Relaxed structures from a DFT study of interstitial H at the As core of the Frank partial of vacancy type in GaAs (F-43m)

They can include metastable forms and reference structures, such as a clean host or a free molecule. Learned potentials proposed many of the starting structures, and made any amorphous part.

The defect in the dipole's cell (As308Ga308H), relaxed in r2SCAN:
617
Lattice="21.3215 -21.2769 -1.8854 20.0624 21.2769 1.9412 0 0 16.0337" pbc="T T T"
As 23.971 -11.878 0.049
Ga 26.29 -11.044 0.028
As 26.292 -8.585 0.032
Ga 28.539 -7.617 0.006
As 33.069 -7.456 0.033
Ga 7.873 -6.613 0.045
As 28.512 -5.208 0.021
As 14.823 -4.937 0.048
Ga 24.009 -4.544 0.041
As 7.928 -4.151 0.046
Ga 30.556 -3.883 0.033
As 35.28 -3.735 0.049
Ga 10.272 -3.477 0.023
Ga 3.363 -2.953 0.026
As 24.104 -2.109 0.039
Ga 29.544 -1.698 0.035
Ga 26.367 -1.222 0.022
As 3.517 -0.47 0.029
As 37.709 -0.355 0.048
As 19.108 -18.344 0.089
Ga 21.497 -17.583 0.091
As 21.586 -15.119 0.071
Ga 23.945 -14.343 0.058
Ga 16.948 -14.1 0.075
As 17.002 -11.634 0.067
Ga 19.349 -10.949 0.063
Ga 12.43 -10.379 0.066
As 19.379 -8.498 0.06
As 12.434 -7.921 0.067
Ga 21.702 -7.755 0.052
Ga 14.807 -7.37 0.053
Ga 35.273 -6.262 0.051
As 21.708 -5.309 0.053
Ga 17.175 -4.321 0.063
Ga 37.639 -2.852 0.054
As 17.22 -1.901 0.073
Ga 19.542 -1.172 0.061
Ga 8.449 0.154 0.076
Ga 12.563 -0.607 0.221
Ga 14.944 2.117 0.229
As 12.607 1.756 0.918
Ga 9.475 7.563 1.789
As 7.359 6.186 1.944
As 14.092 7.655 1.926
As 9.534 10.025 1.877
Ga 11.684 11.33 1.913
Ga 27.46 -14.29 2.038
As 27.474 -11.787 2.042
Ga 29.687 -10.626 2.015
As 29.761 -8.161 2.031
Ga 25.152 -7.769 2.038
Ga 31.891 -6.787 2.041
As 25.152 -5.318 2.041
Ga 27.41 -4.388 2.024
As 31.888 -4.273 2.039
As 4.498 -3.834 2.036
Ga 6.885 -3.156 2.041
Ga 34.055 -2.935 2.046
As 27.731 -1.956 2.027
Ga 22.992 -1.247 2.044
As 34.065 -0.306 2.038
Ga 4.791 0.314 2.038
Ga 38.956 0.453 2.047
Ga 31.877 0.994 2.028
As 22.992 1.181 2.045
Ga 25.299 1.956 2.031
As 4.969 2.817 2.013
As 32.158 3.478 2.02
Ga 7.382 3.608 2.018
Ga 34.543 4.032 2.022
As 25.305 4.365 2.022
As 18.541 4.526 2.045
Ga 27.651 4.934 2.019
Ga 20.828 5.307 2.026
As 34.653 6.52 2.01
As 27.727 7.368 2.003
As 20.848 7.747 1.992
Ga 30.108 7.873 2.006
Ga 23.162 8.488 1.995
Ga 16.336 8.584 1.963
As 30.125 10.331 1.997
As 23.191 10.931 1.981
As 16.307 11.027 1.95
Ga 25.531 11.618 1.986
Ga 18.612 11.869 1.964
As 25.57 14.064 1.977
As 18.638 14.324 1.954
Ga 20.979 15.109 1.964
As 21.049 17.567 1.957
As 22.678 -18.407 2.103
Ga 17.939 -17.492 2.091
As 25.118 -15.148 2.069
As 18.064 -15.012 2.077
Ga 20.426 -14.28 2.075
As 20.481 -11.816 2.065
As 13.545 -11.326 2.059
Ga 22.818 -11.048 2.054
Ga 15.9 -10.711 2.069
As 22.843 -8.589 2.052
As 15.919 -8.259 2.065
As 8.964 -7.558 2.053
Ga 18.268 -7.62 2.063
Ga 11.318 -6.953 2.062
As 18.289 -5.182 2.065
As 11.325 -4.486 2.068
Ga 20.605 -4.452 2.057
Ga 13.727 -4.105 2.074
As 20.682 -2.015 2.055
As 13.732 -1.711 2.107
Ga 16.095 -1.076 2.091
As 7.118 -0.646 2.06
As 16.261 1.318 2.1
Ga 18.524 2.096 2.066
Ga 13.993 5.259 2.128
As 11.572 4.741 2.536
As 12.751 1.505 3.419
As 10.851 6.879 3.668
Ga 12.895 8.277 3.908
As 12.891 10.712 3.925
As 15.148 14.25 3.943
As 17.503 17.599 3.947
As 19.974 20.877 3.941
Ga 26.275 -11.04 4.046
As 26.282 -8.58 4.047
As 12.454 -7.942 4.037
Ga 28.514 -7.583 4.027
As 33.074 -7.468 4.043
As 28.497 -5.184 4.038
Ga 24.014 -4.546 4.046
Ga 30.554 -3.88 4.041
As 35.278 -3.736 4.048
Ga 3.347 -2.958 4.029
As 24.108 -2.111 4.047
Ga 29.542 -1.696 4.019
Ga 26.371 -1.227 4.041
As 3.477 -0.475 4.008
As 37.706 -0.354 4.048
Ga 1.148 0.396 4.001
As 30.536 0.5 4.038
Ga 35.359 0.515 4.033
As 26.403 1.154 4.043
Ga 15.049 2.114 4.038
As 35.618 3.046 4.029
Ga 3.751 3.65 3.995
As 28.739 4.123 4.042
As 21.918 4.455 4.037
Ga 31.128 4.483 4.036
Ga 24.224 5.198 4.041
Ga 17.433 5.349 4.048
As 31.212 6.942 4.015
Ga 33.577 7.488 4.014
As 24.274 7.628 4
As 17.44 7.782 3.988
Ga 26.614 8.285 3.986
Ga 19.735 8.589 3.998
As 26.643 10.718 3.984
As 19.749 11.037 3.975
Ga 29.019 11.263 3.999
Ga 15.13 11.772 3.952
Ga 22.075 11.802 3.982
As 22.119 14.256 3.972
Ga 24.473 14.974 3.982
Ga 17.466 15.131 3.955
Ga 19.874 18.401 3.955
As 19.104 -18.344 4.101
Ga 21.492 -17.583 4.106
As 21.58 -15.119 4.084
Ga 23.937 -14.342 4.074
Ga 16.947 -14.107 4.079
As 23.961 -11.877 4.063
As 17.003 -11.641 4.069
Ga 19.35 -10.952 4.069
Ga 12.442 -10.392 4.056
As 19.382 -8.502 4.064
Ga 21.705 -7.757 4.057
Ga 14.818 -7.37 4.082
Ga 7.861 -6.628 4.058
Ga 35.274 -6.264 4.057
As 21.713 -5.312 4.056
As 14.844 -4.935 4.092
Ga 17.194 -4.326 4.077
As 7.903 -4.16 4.064
Ga 37.636 -2.85 4.06
As 17.26 -1.907 4.072
Ga 19.569 -1.166 4.06
Ga 12.709 -0.788 4.15
As 19.568 1.265 4.094
Ga 21.865 2.021 4.051
As 8.554 2.608 4.05
As 15.173 4.509 4.09
Ga 10.276 -3.643 4.165
Ga 8.233 0.101 4.155
Ga 11.026 3.098 4.261
As 10.35 -1.227 4.819
Ga 28.617 1.831 4.798
Ga 9.559 7.323 5.789
As 9.598 9.875 5.834
As 7.348 6.144 5.904
As 13.995 7.527 5.942
Ga 11.683 11.309 5.926
Ga 27.494 -14.314 6.049
As 27.488 -11.805 6.037
Ga 29.716 -10.669 5.958
As 29.773 -8.189 6.005
Ga 31.89 -6.784 6.039
Ga 27.407 -4.379 6.045
As 31.888 -4.268 6.046
As 4.468 -3.848 6.041
As 27.746 -1.951 6.044
As 34.128 -0.335 6.048
Ga 4.656 0.336 6.03
Ga 31.937 0.873 6.038
Ga 25.228 1.916 6.037
As 4.95 2.819 6.001
As 32.155 3.414 6.028
Ga 7.378 3.592 6.021
Ga 34.529 4.021 6.031
As 25.346 4.346 6.027
Ga 27.675 5.067 6.023
Ga 20.811 5.295 6.042
As 34.651 6.509 6.019
As 27.712 7.464 6.01
As 20.859 7.737 5.998
Ga 30.11 7.889 6.014
Ga 16.25 8.517 5.982
Ga 23.17 8.486 6.002
As 30.134 10.341 6.004
As 23.189 10.926 5.988
As 16.282 10.98 5.963
Ga 25.534 11.592 5.995
Ga 18.591 11.845 5.974
As 25.563 14.043 5.988
As 18.625 14.307 5.963
Ga 20.968 15.098 5.971
As 21.037 17.559 5.964
As 22.687 -18.406 6.113
Ga 17.936 -17.49 6.102
As 25.135 -15.148 6.075
As 18.06 -15.009 6.089
Ga 20.421 -14.278 6.086
As 20.477 -11.813 6.077
As 13.543 -11.328 6.067
Ga 22.812 -11.044 6.068
Ga 15.904 -10.734 6.075
As 22.839 -8.585 6.064
As 15.932 -8.291 6.07
Ga 25.147 -7.763 6.052
As 8.975 -7.571 6.06
Ga 18.276 -7.632 6.072
Ga 11.363 -7.094 6.065
As 25.149 -5.312 6.054
As 18.301 -5.198 6.073
As 11.415 -4.669 6.071
Ga 20.612 -4.462 6.064
Ga 13.75 -4.012 6.098
Ga 6.839 -3.169 6.066
Ga 34.071 -2.95 6.054
As 20.68 -2.028 6.064
Ga 22.987 -1.258 6.053
Ga 16.209 -1.034 6.088
As 6.916 -0.64 6.091
Ga 38.947 0.453 6.058
As 22.951 1.169 6.05
As 16.064 1.369 6.142
Ga 18.395 2.109 6.083
As 18.512 4.536 6.072
Ga 13.899 5.078 6.077
As 13.859 -1.568 6.152
As 12.107 3.444 6.392
Ga 28.617 1.832 7.271
As 10.381 -1.199 7.356
As 10.704 6.863 7.848
Ga 12.827 8.2 7.939
As 12.873 10.664 7.936
Ga 26.289 -11.043 8.046
As 26.291 -8.584 8.05
Ga 28.537 -7.616 8.024
As 33.068 -7.455 8.05
As 28.509 -5.207 8.039
Ga 10.285 -3.635 7.975
Ga 3.344 -2.957 8.043
Ga 26.369 -1.222 8.04
As 3.462 -0.471 8.043
Ga 8.314 0.192 7.976
Ga 1.139 0.398 8.027
As 30.535 0.5 8.037
As 26.404 1.158 8.033
As 35.616 3.046 8.038
Ga 3.767 3.652 8.005
As 28.737 4.127 8.011
As 21.927 4.453 8.04
Ga 31.127 4.482 8.017
Ga 24.23 5.196 8.014
As 31.212 6.94 8.016
Ga 33.577 7.488 8.019
As 24.272 7.625 8.011
As 17.448 7.78 7.983
Ga 26.612 8.279 8.031
Ga 19.742 8.586 7.992
As 26.64 10.711 8.01
As 19.749 11.033 7.98
Ga 29.014 11.253 8.008
Ga 15.109 11.757 7.957
Ga 22.073 11.796 7.989
As 15.139 14.243 7.952
As 22.11 14.249 7.979
Ga 24.46 14.962 7.985
Ga 17.46 15.127 7.963
As 17.497 17.598 7.955
Ga 19.869 18.402 7.964
As 19.971 20.88 7.954
As 19.106 -18.343 8.108
Ga 21.495 -17.582 8.112
As 21.584 -15.118 8.09
Ga 23.943 -14.341 8.079
Ga 16.948 -14.102 8.094
As 23.97 -11.877 8.067
As 17.003 -11.637 8.087
Ga 19.349 -10.95 8.082
Ga 12.439 -10.422 8.081
As 19.381 -8.5 8.08
As 12.46 -7.977 8.078
Ga 21.703 -7.755 8.07
Ga 14.825 -7.396 8.068
Ga 7.869 -6.637 8.061
Ga 35.273 -6.262 8.068
As 21.71 -5.31 8.072
As 14.861 -4.967 8.068
Ga 24.01 -4.544 8.059
Ga 17.204 -4.333 8.077
As 7.915 -4.169 8.054
Ga 30.554 -3.883 8.051
As 35.278 -3.735 8.067
Ga 37.636 -2.851 8.073
As 24.107 -2.109 8.059
As 17.275 -1.915 8.09
Ga 29.543 -1.698 8.051
Ga 19.581 -1.173 8.078
Ga 12.709 -0.603 8.125
As 37.706 -0.355 8.068
Ga 35.359 0.514 8.062
As 19.578 1.259 8.054
Ga 21.872 2.018 8.055
As 8.586 2.814 8.05
As 15.115 4.52 8.119
Ga 17.389 5.35 8.081
Ga 14.96 2.114 8.241
Ga 10.729 4.354 8.171
As 12.612 1.729 8.902
Ga 9.471 7.566 9.807
As 14.093 7.655 9.942
As 9.532 10.027 9.894
Ga 11.684 11.331 9.931
Ga 29.687 -10.626 10.034
As 29.76 -8.161 10.048
Ga 11.331 -7.011 10.047
As 11.355 -4.56 10.03
Ga 27.409 -4.388 10.043
As 4.494 -3.837 10.045
As 27.73 -1.956 10.048
As 7.08 -0.642 10.012
Ga 4.762 0.318 10.016
Ga 31.876 0.994 10.046
Ga 25.299 1.955 10.048
As 4.962 2.818 10.024
As 32.157 3.478 10.037
Ga 7.378 3.602 10.039
Ga 34.543 4.031 10.04
As 25.303 4.362 10.038
Ga 27.649 4.929 10.035
Ga 20.829 5.306 10.042
As 7.359 6.182 9.956
As 34.653 6.518 10.029
As 27.725 7.362 10.019
As 20.847 7.745 10.009
Ga 30.105 7.865 10.022
Ga 23.161 8.485 10.011
Ga 16.337 8.584 9.98
As 30.126 10.321 10.013
As 23.188 10.927 9.997
As 16.306 11.026 9.967
Ga 25.528 11.61 10.002
Ga 18.611 11.867 9.98
As 25.564 14.055 9.992
As 18.634 14.322 9.971
Ga 20.973 15.105 9.981
As 21.036 17.564 9.973
As 22.684 -18.409 10.12
Ga 17.939 -17.491 10.111
As 25.121 -15.151 10.086
As 18.064 -15.012 10.098
Ga 20.426 -14.28 10.095
Ga 27.463 -14.295 10.056
As 20.481 -11.816 10.085
As 27.475 -11.79 10.058
As 13.547 -11.334 10.088
Ga 22.817 -11.048 10.074
Ga 15.901 -10.715 10.09
As 22.842 -8.589 10.071
As 15.923 -8.265 10.092
Ga 25.151 -7.769 10.057
As 8.964 -7.569 10.07
Ga 18.271 -7.622 10.085
Ga 31.891 -6.787 10.058
As 25.151 -5.317 10.06
As 18.294 -5.185 10.091
Ga 20.609 -4.453 10.078
As 31.887 -4.273 10.057
Ga 13.749 -4.123 10.072
Ga 6.879 -3.164 10.053
Ga 34.055 -2.934 10.064
As 20.688 -2.016 10.085
As 13.773 -1.727 10.067
Ga 22.996 -1.248 10.068
Ga 16.127 -1.084 10.081
As 34.065 -0.305 10.058
Ga 38.952 0.453 10.07
As 22.992 1.18 10.063
As 16.27 1.313 10.112
Ga 18.531 2.095 10.079
As 18.543 4.526 10.061
Ga 13.996 5.261 10.145
H 10.349 -1.241 10.309
As 11.574 4.741 10.558
As 12.783 1.51 11.412
As 10.849 6.879 11.683
As 10.338 -1.251 11.842
Ga 12.896 8.276 11.925
As 12.891 10.711 11.942
Ga 28.514 -7.584 12.045
Ga 3.359 -2.956 12.048
Ga 29.541 -1.696 12.035
As 3.507 -0.474 12.027
Ga 1.169 0.394 12.021
As 35.618 3.047 12.049
Ga 3.758 3.646 12.018
As 31.212 6.94 12.033
Ga 33.578 7.483 12.036
As 24.272 7.624 12.017
As 17.442 7.785 12.005
Ga 26.612 8.279 12.002
Ga 19.737 8.59 12.014
As 26.64 10.711 12.001
As 19.748 11.037 11.992
Ga 29.016 11.253 12.013
Ga 15.13 11.771 11.969
Ga 22.074 11.8 11.998
As 15.147 14.249 11.96
As 22.116 14.254 11.987
Ga 24.469 14.97 11.996
Ga 17.466 15.13 11.973
As 17.501 17.599 11.965
Ga 19.871 18.401 11.975
As 19.968 20.878 11.97
As 19.109 -18.344 12.118
Ga 21.499 -17.586 12.124
As 21.584 -15.122 12.102
Ga 23.941 -14.345 12.093
Ga 16.947 -14.106 12.099
As 23.963 -11.879 12.081
As 17.002 -11.64 12.092
Ga 19.349 -10.951 12.089
Ga 26.277 -11.043 12.063
Ga 12.439 -10.382 12.079
As 26.283 -8.582 12.064
As 19.38 -8.5 12.087
As 12.444 -7.928 12.064
Ga 21.704 -7.757 12.077
As 33.075 -7.469 12.06
Ga 14.811 -7.361 12.099
Ga 7.851 -6.638 12.074
Ga 35.275 -6.264 12.074
As 21.711 -5.311 12.08
As 28.497 -5.185 12.055
As 14.829 -4.925 12.117
Ga 24.013 -4.546 12.067
Ga 17.182 -4.321 12.095
As 7.887 -4.175 12.077
Ga 30.554 -3.88 12.059
Ga 10.264 -3.689 12.071
As 35.279 -3.736 12.066
Ga 37.638 -2.85 12.08
As 24.106 -2.112 12.072
As 17.236 -1.902 12.098
Ga 19.552 -1.167 12.082
Ga 26.37 -1.228 12.063
Ga 12.736 -0.798 12.091
As 37.707 -0.354 12.071
Ga 8.217 0.106 12.097
As 30.535 0.5 12.055
Ga 35.36 0.515 12.053
As 26.402 1.153 12.061
As 19.562 1.265 12.113
Ga 21.861 2.018 12.068
Ga 15.065 2.126 12.05
As 8.557 2.608 12.059
As 28.738 4.122 12.059
As 15.181 4.518 12.106
As 21.916 4.453 12.054
Ga 31.127 4.482 12.054
Ga 24.222 5.195 12.058
Ga 17.44 5.354 12.064
Ga 11.036 3.077 12.271
Ga 28.616 1.831 12.816
Ga 9.56 7.321 13.811
As 7.353 6.139 13.921
As 9.6 9.873 13.851
Ga 11.684 11.308 13.944
Ga 29.717 -10.671 13.975
As 29.774 -8.191 14.021
Ga 4.742 0.313 14.04
As 4.967 2.809 14.017
As 32.155 3.415 14.046
Ga 7.391 3.584 14.047
As 25.344 4.346 14.044
Ga 27.675 5.067 14.041
As 34.65 6.511 14.042
As 13.995 7.527 13.959
As 27.712 7.465 14.027
As 20.857 7.734 14.016
Ga 30.11 7.89 14.03
Ga 16.25 8.518 13.999
Ga 23.168 8.483 14.019
As 30.132 10.343 14.023
As 23.186 10.923 14.005
As 16.283 10.981 13.98
Ga 25.53 11.587 14.011
Ga 18.592 11.846 13.992
As 25.555 14.036 14.003
As 18.627 14.308 13.98
Ga 20.97 15.1 13.989
As 21.045 17.561 13.98
As 22.697 -18.408 14.13
Ga 17.938 -17.49 14.118
As 25.141 -15.154 14.091
As 18.061 -15.01 14.106
Ga 20.423 -14.279 14.102
Ga 27.499 -14.316 14.065
As 20.478 -11.814 14.094
As 27.49 -11.807 14.054
As 13.537 -11.312 14.093
Ga 22.814 -11.045 14.084
Ga 15.899 -10.724 14.094
As 22.84 -8.586 14.081
As 15.92 -8.278 14.093
Ga 25.149 -7.765 14.069
As 8.974 -7.557 14.077
Ga 18.267 -7.625 14.091
Ga 11.351 -7.01 14.076
Ga 31.89 -6.786 14.056
As 25.15 -5.313 14.072
As 18.285 -5.19 14.096
As 11.356 -4.573 14.095
Ga 20.601 -4.46 14.083
Ga 27.408 -4.38 14.063
As 31.889 -4.269 14.063
Ga 13.706 -3.971 14.104
As 4.492 -3.837 14.056
Ga 6.87 -3.14 14.09
Ga 34.071 -2.95 14.071
As 20.661 -2.026 14.088
As 27.747 -1.951 14.062
Ga 22.974 -1.258 14.073
Ga 16.122 -1.042 14.097
As 7.028 -0.625 14.13
As 34.126 -0.336 14.065
Ga 38.96 0.452 14.077
Ga 31.936 0.873 14.056
As 22.946 1.169 14.069
Ga 25.225 1.915 14.055
Ga 18.381 2.103 14.102
Ga 34.529 4.022 14.051
As 18.509 4.532 14.089
Ga 13.901 5.077 14.093
Ga 20.809 5.292 14.06
As 13.751 -1.527 14.194
As 16.048 1.367 14.161
As 12.113 3.44 14.402
Ga 28.616 1.833 15.289
As 10.382 -1.147 15.397
As 10.708 6.849 15.865
Ga 1.178 0.394 16.043
As 26.402 1.159 16.05
Ga 3.779 3.643 16.02
As 28.737 4.129 16.028
Ga 31.128 4.484 16.034
Ga 24.229 5.196 16.031
As 31.211 6.944 16.034
Ga 33.574 7.498 16.039
As 24.273 7.627 16.029
As 17.449 7.783 16
Ga 12.825 8.196 15.956
Ga 26.614 8.283 16.048
Ga 19.743 8.588 16.009
As 12.874 10.661 15.954
As 26.642 10.717 16.027
As 19.751 11.036 15.997
Ga 29.017 11.265 16.025
Ga 15.109 11.756 15.975
Ga 22.076 11.801 16.006
As 15.141 14.243 15.969
As 22.117 14.254 15.996
Ga 24.468 14.973 16.003
Ga 17.462 15.128 15.98
As 17.504 17.6 15.972
Ga 19.879 18.402 15.982
As 19.992 20.879 15.974
As 30.534 0.501 16.055
Ga 35.361 0.514 16.077
As 19.568 1.259 16.073
Ga 21.865 2.017 16.073
As 8.598 2.811 16.081
As 35.618 3.045 16.055
As 15.117 4.523 16.137
As 21.925 4.452 16.058
Ga 17.389 5.352 16.097
Ga 10.718 4.329 16.184
